orthorhombic NiFe2Te2 (space group No. 72), sheet, 2 layers by r²SCAN+rVV10 => cleavage energy E_cl 0.39 J/m²